Compound & Symmetry & System & Method & Density of states within about 0.2 eV of the Fermi level [states/eV per atom] & Energy relative to the unstrained cell [meV/atom] & Mean in-plane stress, positive in tension [GPa] \\
\hline
intermetallic Mo$_3$Ru$_5$ & No. 25 & biaxial ε$_∥$ = -3%, (001) plane & GGA-PBE & 1.018 & 45.27 & -17.03 \\